Simulation summary

Task: estimate the r²SCAN+rVV10 result for bis(ethylcyclopentadienyl)ruthenium adsorbed on a full inhibitor layer of imidazole (bound by imidazole → C3H3N2* + ½ H2; 4.4 per nm²) on bare Ru(0001) slab (1.57 nm² supercell).
Answer: closest H···N contact, H of the molecule to N of an inhibitor 2.28 Å, vertical distance of the precursor's Ru above the undisturbed layer's highest heavy atom 2.2 Å and sum of the Bader net atomic charges over the adsorbed molecule 0.09 e